## GaN(0001), with three F for every four top Ga atoms, after replacing 5.7 N per nm² by 3 F each, removal of one surface atom as GaF3(g), 1.05 nm² cell
rev-vdW-DF2//r2SCAN+rVV10 results
remark: not checked against measurements; a rebuilt layer, which a real surface needn't reach; an upper bound; the polar slab has an unscreened field
lowest removal energy found among the sites, with any ligands supplied by the surface: 1.51 eV

## hydroxylated monoclinic HfO2(-111) slab carrying 2.3 bridging and 2.3 terminal OH groups per square nanometer, band of the Hf-O stretch of OH bonded to Hf (one mode per cell) at the reacting site before the step O-H* + Si2Cl6 → O-Si(SiCl3)Cl2* + HCl (SiCl3 = trichlorosilyl), 1.3 nm² supercell
DFT (PBEsol) results
remark: not checked against measurements; less sure, as it couples to atoms that were held; rough, from few k-points
infrared intensity per cell, sum of the two in-plane polarizations: 26 km/mol

## tungsten nitride (W2N) (No. 141), Zr-for-W substitution (ZrW)
r2SCAN meta-GGA results
remark: not checked against measurements; the host's order may not be its lowest; the ideal crystal is unstable in this method
solution energy of Zr relative to bulk Zr and bulk W: -2.27 eV

## (101) surface of α-cristobalite SiO2 with a single-silanol density of 4.9 nm⁻², etch step (*O)SiF(CH3)2 + HF(g) + H2O(g) → *OH + H2O(g) + SiF2(CH3)2(g) (HF breaking the last Si-O back bond, with H2O as the proton's relay), 1.63 nm² supercell
RPBE//r2SCAN+rVV10 results
remark: not checked against measurements
pre-reaction coadsorption energy of the two molecules (negative values indicate binding): -0.74 eV
net energy change from isolated reactants to isolated products: -0.36 eV
adsorbed product complex energy with respect to the isolated reactants: -0.70 eV
energy required to desorb both gaseous products: 0.34 eV

## amorphous In-Ga oxide (In:Ga = 3:1), In atom (bonded to 5 O; to 6 O without the defect; 2.40 Å from the defect) at an O vacancy (charge +2; the missing O was bonded to 4 In; nearest metals In at 2.1 Å, In at 2.2 Å, In at 2.4 Å, In at 2.6 Å and In at 3.5 Å)
LAK on r2SCAN geometries results
remark: such values missed their lab check, which had only other elements; a learned potential made the glass; the structure isn't a minimum in HSE06
¹¹⁵In nuclear quadrupole coupling constant (C_Q): -151 MHz

## C_O near the a-HfO2/a-InGaZn4O7 interface, 0.2 Å from interface 1 on the amorphous HfO2 side
TASK results
remark: one site in one model; includes a wider rearrangement of the stack; an unsure charge correction; its depth differs with its charge; the same calculation in HSE06 missed its lab check
E(+6/+4) − EV, with EV of amorphous InGaZn4O7: 1.42 eV

## Ge-Ge bond oxidation by aqueous H2SO5 in wet etching of germanium (modeled as a GeH(GeH3)2-GeH3 cluster), 3 additional explicit water molecules, 1 M preassociated etchant, single-step oxidation
LC-ωPBE-D3(BJ)/SMD//B3LYP-D4 results
remark: this method missed its lab check; B3LYP-D4 and ωB97M-V disagree, so the saddle may be misplaced; ωB97M-V's barriers for Ge and SiGe are far above those from measured etch rates
Gibbs free energy barrier at 25 °C (largest rise from the reactants or any preceding minimum): 165.1 kJ/mol
log10 of the Eyring rate constant per bond (s⁻¹) at 25 °C and 1 M preassociated etchant: -16.1

## bare W(110) surface, C atom (in CO; bonded to O, and to 2 W of the surface) of the adsorbed product of the step Co(C5H5)(CO)* → Co(C5H5)* + CO* (earlier: CoCp(CO)2 dissociates at its bond to CO), coverage 0.88 × 10¹⁴ cm⁻²
PBEsol ΔSCF on r2SCAN+rVV10 geometries results
remark: its lab check passed, but had no case like this; the product may have lower forms
BE(C 1s) relative to the Fermi edge with single-line experimental calibration: 285.14 eV